With MACE-MPA-0 (machine-learned potential), we obtain for the Fe-Co-Ni compound Fe2CoNi in P3m1 a formation enthalpy of 0.05 eV/atom.
With GGA-PBEsol, we obtain for Au2ZnSnSe4 (gold zinc tin selenide) in I-42m a formation enthalpy of -0.19 eV/atom.